rock-salt SrTe (Fm-3m), -1% uniaxial strain along [001] by PW91 => elastic strain energy 0.959 meV/atom, σ (uniaxial, tension positive) -0.777 GPa
HfSiC2 (P3m1), uniaxial [1-100] strain of +3% by DFT-PBEsol => elastic strain energy 6.815 meV/atom, σ (uniaxial, tension positive) 5.749 GPa
half-Heusler NiYSb, biaxially strained by +3.6% in the (001) plane, cell otherwise fixed by PET-OMAD-S (machine-learned potential) => elastic strain energy 36.31 meV/atom, mean biaxial stress (tension positive) 7.221 GPa
zinc-blende ZnO, (001)-plane biaxial strain: +1.2% by PBE+D3 => elastic strain energy 0.786 meV/atom, mean biaxial stress (tension positive) 0.883 GPa
hcp Mg (P63/mmc), +1.5% biaxial strain in the (0001) plane by MEAM (force field) => elastic strain energy 2.328 meV/atom, mean biaxial stress (tension positive) 1.036 GPa
MgO (Fm-3m), +1.12% shear strain between [001] and [110] by PBE+D3(BJ) => elastic strain energy 0.563 meV/atom, stress in shear 1.692 GPa
vacancy-ordered double perovskite cesium titanium(IV) chloride, (001)-plane biaxial strain: -0.8% by DFT-PBEsol => elastic strain energy 0.383 meV/atom, mean biaxial stress (tension positive) -0.159 GPa
lonsdaleite elemental silicon, uniaxial [11-20] strain of +1.6% by DFT-PBEsol => elastic strain energy 2.553 meV/atom, σ (uniaxial, tension positive) 2.582 GPa
BeZnSeTe (R3m), +3% uniaxial strain along [0001], other dimensions held by DFT-PBEsol => elastic strain energy 7.065 meV/atom, σ (uniaxial, tension positive) 3.657 GPa
lithium fluoride (Fm-3m), (111)-plane biaxial strain: +2% by DFT-PBEsol => elastic strain energy 2.456 meV/atom, mean biaxial stress (tension positive) 3.238 GPa
2H-tin(IV) sulfide, uniaxial [1-100] strain of -0.75% by PBEsol+D3 => elastic strain energy 0.429 meV/atom, σ (uniaxial, tension positive) -0.851 GPa
zinc-blende gallium(III) arsenide (F-43m), (001)-plane biaxial strain: +2.4% by Tersoff (force field) => elastic strain energy 10.27 meV/atom, mean biaxial stress (tension positive) 2.928 GPa
zinc-blende ZnSe, uniaxially strained by +2% along [111], zero transverse strain by DFT-PBEsol => elastic strain energy 2.530 meV/atom
sodium hexafluorophosphate (Fm-3m), (001)-plane biaxial strain: +1.5% by vdW-DF-C09 => elastic strain energy 1.777 meV/atom, mean biaxial stress (tension positive) 1.266 GPa
CsCl-type RuV, +5.4% shear deformation between [001] and [110] by PET-OMat-S (machine-learned potential) => elastic strain energy 11.53 meV/atom, stress in shear 5.098 GPa
cassiterite (stannic oxide), (001)-plane biaxial strain: -3% by revTPSS => elastic strain energy 23.42 meV/atom, mean biaxial stress (tension positive) -9.322 GPa